3C-silicon carbide (space group F-43m), platinum on the carbon site, charge +1, 1 unpaired electron, no free-carrier scattering, 1e20 defects/cm³ by r2SCAN + T-matrix and Boltzmann transport (remark: this method missed its lab check on dopants that give free carriers; the defect's scattering is probably a little low; leaves out scattering by the defect's spin or reorientation) → mode-averaged phonon-defect scattering rate at ν = 2 THz 12 ns⁻¹, mode-averaged phonon-defect scattering rate at ν = 3 THz 770 ns⁻¹, mode-averaged phonon-defect scattering rate at ν = 4 THz 87 ns⁻¹, mode-averaged phonon-defect scattering rate at ν = 6 THz 49 ns⁻¹, mode-averaged phonon-defect scattering rate at ν = 8 THz 100 ns⁻¹, mode-averaged phonon-defect scattering rate at ν = 12 THz 120 ns⁻¹
InP (indium phosphide), copper at an interstitial site, charge +1, no free-carrier scattering, 1e20 defects/cm³ by HSE06 (partly with r2SCAN force constants) + T-matrix and Boltzmann transport (remark: the same calculation in r2SCAN missed its lab check on dopants that give free carriers; the defect's scattering is probably a little low; rough, as it relaxed to another structure than r2SCAN's; that move may be an artifact of one k-point) → mode-averaged phonon-defect scattering rate at ν = 0.5 THz 0.026 ns⁻¹, mode-averaged phonon-defect scattering rate at ν = 1 THz 1.7 ns⁻¹, mode-averaged phonon-defect scattering rate at ν = 1.5 THz 110 ns⁻¹, mode-averaged phonon-defect scattering rate at ν = 2 THz 52 ns⁻¹, mode-averaged phonon-defect scattering rate at ν = 3 THz 21 ns⁻¹
ZnO (zinc oxide), silicon on the zinc site, charge +2, no free-carrier scattering, 1e20 defects/cm³ by HSE06 (partly with r2SCAN force constants) + T-matrix and Boltzmann transport (remark: the same calculation in r2SCAN missed its lab check on dopants that give free carriers; the defect's scattering is probably a little low; the longest shear waves are probably too slow) → mode-averaged phonon-defect scattering rate at ν = 0.5 THz 0.017 ns⁻¹, mode-averaged phonon-defect scattering rate at ν = 1 THz 0.28 ns⁻¹
ZnInGaO<sub>4</sub> (indium gallium zinc oxide) (space group R3m), beryllium on the gallium site, ordered model, charge -1, no free-carrier scattering, 1e20 defects/cm³ by HSE06 (partly with r2SCAN force constants) + T-matrix and Boltzmann transport (remark: the same calculation in r2SCAN missed its lab check on dopants that give free carriers; the defect's scattering is probably a little low; the real, disordered material conducts heat much less well) → mode-averaged phonon-defect scattering rate at ν = 0.5 THz 0.023 ns⁻¹, mode-averaged phonon-defect scattering rate at ν = 1 THz 0.31 ns⁻¹, mode-averaged phonon-defect scattering rate at ν = 1.5 THz 1.5 ns⁻¹, mode-averaged phonon-defect scattering rate at ν = 2 THz 5.5 ns⁻¹, mode-averaged phonon-defect scattering rate at ν = 3 THz 50 ns⁻¹, mode-averaged phonon-defect scattering rate at ν = 4 THz 70 ns⁻¹
alpha-gallium oxide (space group R-3c), antimony on the gallium site, charge +2, no free-carrier scattering, 1e20 defects/cm³ by r2SCAN + T-matrix and Boltzmann transport (remark: this method missed its lab check on dopants that give free carriers; the defect's scattering is probably a little low) → mode-averaged phonon-defect scattering rate at ν = 1.5 THz 0.58 ns⁻¹, mode-averaged phonon-defect scattering rate at ν = 2 THz 2.2 ns⁻¹, mode-averaged phonon-defect scattering rate at ν = 3 THz 19 ns⁻¹, mode-averaged phonon-defect scattering rate at ν = 4 THz 65 ns⁻¹, mode-averaged phonon-defect scattering rate at ν = 6 THz 47 ns⁻¹, mode-averaged phonon-defect scattering rate at ν = 8 THz 98 ns⁻¹
C (carbon) (space group Fd-3m), substitutional gold dopant, neutral, 3 unpaired electrons, 1e20 defects/cm³ by HSE06 (partly with r2SCAN force constants) + T-matrix and Boltzmann transport (remark: the same calculation in r2SCAN missed its lab check; leaves out scattering by the defect's spin or reorientation; from a small supercell, whose images affect the defect strongly) → mode-averaged phonon-defect scattering rate at ν = 4 THz 250 ns⁻¹, mode-averaged phonon-defect scattering rate at ν = 6 THz 100 ns⁻¹, mode-averaged phonon-defect scattering rate at ν = 8 THz 42 ns⁻¹, mode-averaged phonon-defect scattering rate at ν = 12 THz 44 ns⁻¹, mode-averaged phonon-defect scattering rate at ν = 16 THz 93 ns⁻¹, mode-averaged phonon-defect scattering rate at ν = 24 THz 110 ns⁻¹
cubic boron nitride, carbon at an interstitial site, charge +1, 1 unpaired electron, no free-carrier scattering, 1e20 defects/cm³ by PBEsol (partly with r2SCAN force constants) + T-matrix and Boltzmann transport (remark: the same calculation in r2SCAN missed its lab check on dopants that give free carriers; the defect's scattering is probably a little low; leaves out scattering by the defect's spin or reorientation; from a small supercell, whose images affect the defect strongly) → mode-averaged phonon-defect scattering rate at ν = 3 THz 0.42 ns⁻¹, mode-averaged phonon-defect scattering rate at ν = 4 THz 1.5 ns⁻¹, mode-averaged phonon-defect scattering rate at ν = 6 THz 12 ns⁻¹, mode-averaged phonon-defect scattering rate at ν = 8 THz 71 ns⁻¹, mode-averaged phonon-defect scattering rate at ν = 12 THz 230 ns⁻¹, mode-averaged phonon-defect scattering rate at ν = 16 THz 150 ns⁻¹
monoclinic hafnium oxide, nitrogen on the oxygen site, threefold O site, charge -1, no free-carrier scattering, 1e20 defects/cm³ by HSE06 (partly with r2SCAN force constants) + T-matrix and Boltzmann transport (remark: the same calculation in r2SCAN missed its lab check on dopants that give free carriers; the defect's scattering is probably a little low; the host's anharmonic force constants fit less well than usual) → mode-averaged phonon-defect scattering rate at ν = 1.5 THz 0.20 ns⁻¹, mode-averaged phonon-defect scattering rate at ν = 2 THz 0.84 ns⁻¹, mode-averaged phonon-defect scattering rate at ν = 3 THz 12 ns⁻¹, mode-averaged phonon-defect scattering rate at ν = 4 THz 15 ns⁻¹, mode-averaged phonon-defect scattering rate at ν = 6 THz 14 ns⁻¹, mode-averaged phonon-defect scattering rate at ν = 8 THz 24 ns⁻¹
MgO (magnesium oxide), potassium on the magnesium site, charge -1, no free-carrier scattering, 1e20 defects/cm³ by HSE06 (partly with r2SCAN force constants) + T-matrix and Boltzmann transport (remark: the same calculation in r2SCAN missed its lab check on dopants that give free carriers; the defect's scattering is probably a little low) → mode-averaged phonon-defect scattering rate at ν = 2 THz 0.30 ns⁻¹, mode-averaged phonon-defect scattering rate at ν = 3 THz 1.6 ns⁻¹, mode-averaged phonon-defect scattering rate at ν = 4 THz 5.5 ns⁻¹, mode-averaged phonon-defect scattering rate at ν = 6 THz 79 ns⁻¹, mode-averaged phonon-defect scattering rate at ν = 8 THz 120 ns⁻¹, mode-averaged phonon-defect scattering rate at ν = 12 THz 180 ns⁻¹
GaAs (gallium arsenide), palladium on the gallium site, charge -1, no free-carrier scattering, 1e20 defects/cm³ by HSE06 (partly with r2SCAN force constants) + T-matrix and Boltzmann transport (remark: the same calculation in r2SCAN missed its lab check on dopants that give free carriers; the defect's scattering is probably a little low; rough, as its electronic state depends on the k-points; rough, as an atom is too loosely held to be harmonic; the force constants are rough) → mode-averaged phonon-defect scattering rate at ν = 0.5 THz 0.35 ns⁻¹, mode-averaged phonon-defect scattering rate at ν = 1 THz 5.1 ns⁻¹, mode-averaged phonon-defect scattering rate at ν = 1.5 THz 39 ns⁻¹, mode-averaged phonon-defect scattering rate at ν = 2 THz 80 ns⁻¹, mode-averaged phonon-defect scattering rate at ν = 3 THz 55 ns⁻¹, mode-averaged phonon-defect scattering rate at ν = 4 THz 14 ns⁻¹
α-alumina, beryllium on the aluminum site, charge -1, Be relaxed off the site, no free-carrier scattering, 1e20 defects/cm³ by HSE06 (partly with r2SCAN force constants) + T-matrix and Boltzmann transport (remark: the same calculation in r2SCAN missed its lab check on dopants that give free carriers; the defect's scattering is probably a little low) → mode-averaged phonon-defect scattering rate at ν = 2 THz 0.25 ns⁻¹, mode-averaged phonon-defect scattering rate at ν = 3 THz 1.3 ns⁻¹, mode-averaged phonon-defect scattering rate at ν = 4 THz 4.5 ns⁻¹, mode-averaged phonon-defect scattering rate at ν = 6 THz 55 ns⁻¹, mode-averaged phonon-defect scattering rate at ν = 8 THz 64 ns⁻¹, mode-averaged phonon-defect scattering rate at ν = 12 THz 93 ns⁻¹
AlN (aluminum nitride), nickel on the aluminum site, neutral, 3 unpaired electrons, 1e20 defects/cm³ by r2SCAN + T-matrix and Boltzmann transport (remark: this method missed its lab check; leaves out scattering by the defect's spin or reorientation) → mode-averaged phonon-defect scattering rate at ν = 2 THz 0.28 ns⁻¹, mode-averaged phonon-defect scattering rate at ν = 3 THz 2.0 ns⁻¹, mode-averaged phonon-defect scattering rate at ν = 4 THz 12 ns⁻¹, mode-averaged phonon-defect scattering rate at ν = 6 THz 200 ns⁻¹, mode-averaged phonon-defect scattering rate at ν = 8 THz 72 ns⁻¹, mode-averaged phonon-defect scattering rate at ν = 12 THz 77 ns⁻¹
Si (silicon), zinc at an interstitial site, neutral, 1e20 defects/cm³ by HSE06 (partly with r2SCAN force constants) + T-matrix and Boltzmann transport (remark: the same calculation in r2SCAN missed its lab check; from a small supercell, whose images affect the defect strongly) → mode-averaged phonon-defect scattering rate at ν = 1 THz 0.22 ns⁻¹, mode-averaged phonon-defect scattering rate at ν = 1.5 THz 1.7 ns⁻¹, mode-averaged phonon-defect scattering rate at ν = 2 THz 12 ns⁻¹, mode-averaged phonon-defect scattering rate at ν = 3 THz 300 ns⁻¹, mode-averaged phonon-defect scattering rate at ν = 4 THz 110 ns⁻¹, mode-averaged phonon-defect scattering rate at ν = 6 THz 120 ns⁻¹
Ge (germanium), substitutional zirconium dopant, neutral, Zr relaxed off the site, 1e20 defects/cm³ by PBEsol (partly with r2SCAN force constants) + T-matrix and Boltzmann transport (remark: the same calculation in r2SCAN missed its lab check; from a small supercell, whose images affect the defect strongly; the host's gap nearly or wholly closes in this functional) → mode-averaged phonon-defect scattering rate at ν = 0.5 THz 0.19 ns⁻¹, mode-averaged phonon-defect scattering rate at ν = 1 THz 4.2 ns⁻¹, mode-averaged phonon-defect scattering rate at ν = 1.5 THz 84 ns⁻¹, mode-averaged phonon-defect scattering rate at ν = 2 THz 110 ns⁻¹, mode-averaged phonon-defect scattering rate at ν = 3 THz 74 ns⁻¹, mode-averaged phonon-defect scattering rate at ν = 4 THz 83 ns⁻¹
bixbyite indium oxide (space group Ia-3), sulfur on the oxygen site, neutral, 1e20 defects/cm³ by PBEsol (partly with r2SCAN force constants) + T-matrix and Boltzmann transport (remark: the same calculation in r2SCAN missed its lab check) → mode-averaged phonon-defect scattering rate at ν = 0.5 THz 0.023 ns⁻¹, mode-averaged phonon-defect scattering rate at ν = 1 THz 0.38 ns⁻¹, mode-averaged phonon-defect scattering rate at ν = 1.5 THz 2.4 ns⁻¹, mode-averaged phonon-defect scattering rate at ν = 2 THz 15 ns⁻¹, mode-averaged phonon-defect scattering rate at ν = 3 THz 52 ns⁻¹, mode-averaged phonon-defect scattering rate at ν = 4 THz 54 ns⁻¹